| crystal | case | theory | remark | log10 of the rate constant from the adsorbed state in s⁻¹ at 250 °C |
|---|---|---|---|---|
| amorphous SiO2 film surface with an areal OH density of 4.1/nm² | reaction O-[C4H12NSi]* + HfCp(OMe)3 → O-Hf(C5H5)(OMe)2* + [C4H12NSi]OMe (HfCp(OMe)3 = (cyclopentadienyl)trimethoxohafnium) at a full inhibitor layer of bis(dimethylamino)dimethylsilane (bound by SiMe2(NMe2)2 + H* → SiC4H12N* + C2H7N; 2.1 per nm²), less one molecule per cell,, 1.45 nm² cell, gas at 10 Pa | transition-state theory on optB88-vdW//r2SCAN+rVV10 | not checked against measurements; from a constrained structure, not a true saddle; one patch of a glass that a learned potential made; the reference layer relaxed to a lower form; the slab has a lower form; with estimated vibrations | -6.1 |
| amorphous Si3N4 with 4.3 NH2 and 4.3 NH per nm² | reaction [C5H7O2]* + Ru(EtCp)(dmpd) → dmpd* + [C5H7O2]Ru(EtCp) (Ru(EtCp)(dmpd) = (2,4-dimethylpentadienyl)(ethylcyclopentadienyl)ruthenium) at a full inhibitor layer of acetylacetone (enol) (bound by Hacac + NH2* → C5H7O2* + NH3; 3.4 per nm²), 1.16 nm² cell, gas at 10 Pa | transition-state theory on HSE06-D3(BJ)//r2SCAN+rVV10 | not checked against measurements; a structure isn't fully relaxed; from a constrained structure, not a true saddle; its edge-sharing tetrahedra may be unusually reactive; one patch of a glass that a learned potential made; the slab has a lower form; with estimated vibrations | -67.8 |